First-principles data

Crystal  Symmetry  Case  Theory  Remark  Result
Cl on O's site in amorphous In-Ga-Zn oxide (In:Ga:Zn = 4:2:3)  -  at an O site originally bonded to Ga at 1.89 Å, Ga at 1.92 Å, In at 2.29 Å, In at 2.30 Å  DD-PBE0  a learned potential made the glass; not checked against measurements; one site in one model; may include the glass's own relaxation  Fermi level, counted upwards from the conduction band minimum, at which the ion takes two electrons and parts into a neutral O vacancy and a distant ion (charge +1) 0.17 eV
an extra V atom in amorphous Ru37Ta37N26  -  relaxed from the largest voids, mean over sites  PBEsol on r²SCAN geometries  the same calculation in r2SCAN missed its lab check; a learned potential made the glass; single hops understate the barrier to diffusion  minimum single-hop barrier 1.60 eV; E_sol at the saddle point of the easiest hop, referenced to bulk V 1.25 eV
amorphous Ga-Zn oxide (Ga:Zn = 2:1)  -  Ga atom (bonded to 4 O; 4.00 Å from the defect) at an O vacancy holding two H (charge 0; as two H on metals; the missing O was bonded to 2 Ga and 2 Zn; nearest metals Ga at 2.2 Å, Ga at 2.4 Å, Zn at 2.5 Å, Zn at 2.6 Å and Ga at 3.6 Å)  r²SCAN  not checked against measurements; a learned potential made the glass; with the core hole its sign may differ  Ga 1s XPS binding energy shift (initial-state approximation) referenced to the mean of all Ga sites in the defect-free film -0.33 eV; initial-state gallium 1s core-electron binding energy minus that of the same atom without the defect -0.15 eV
indium zinc oxide (amorphous, 1 In per 3 Zn)  -  Zn atom (bonded to 4 O at 1.94 to 2.05 Å), quenched structure 7, no defects  r²SCAN  such values missed their lab check; a learned potential made the glass; the sign means little, as η is near 1  ⁶⁷Zn NQCC (C_Q) -15.6 MHz; asymmetry parameter η of the electric field gradient tensor 0.98
bare CoSi2(111), ending in a Si-Co-Si trilayer  -  Cl atom (bonded to Si and Co of the surface; one of 2 alike) of intact adsorbed SnCl4, coverage 0.91 per nm²  RPBE ΔSCF on r²SCAN+rVV10 geometries  its lab check passed, but had no case like this; partly dissociated, with a bond stretched by over 18%; at best metastable, as a reacted form is lower  BE(Cl 2p3/2) relative to the Fermi edge with single-line experimental calibration 198.86 eV
hydroxylated α-Al₂O₃(0001) (15.3 bridging OH nm⁻²)  -  reaction O-SiHCl2* + H2O → O-SiHCl(OH)* + HCl (co-reactant's ligand exchange; following O-H* + SiHCl3 → O-SiHCl2* + HCl; the grafted Si is bonded to one O of the surface), calculated in a cell of 1.37 square nanometers  RPBE//r²SCAN+rVV10  not checked against measurements  adsorption energy E_ads of the reactant (negative = exothermic) -0.24 eV; reaction energy from separated reactants to separated products -0.05 eV; reaction energy from separated reactants to separated products at the most favorable site found -0.17 eV; reaction energy ΔE from non-interacting reactants to adsorbed products, desorption not included -0.01 eV; ΔE_des (gaseous product) -0.04 eV
bare Ta(110)  -  ordered monolayer of the carboxylic acid C12H25NO2 (R-COOH → RCOO* + ½ H2, R = 11-aminoundecyl), 5.21 molecules per nm², 2 per cell  rev-vdW-DF2  this kind of calculation missed its lab check; such tilts were far too large; a carboxylate has bent over, and binds through its carbon too  mean tilt angle θ of the tails relative to the surface normal 8 °
luzonite Ga₀.₇₅Al₀.₂₅As  P4̄3m  F replacing As, alloy with an ordered atomic arrangement  HSE06  a charge may not be stable  lower end of the stable charge-state range -2 e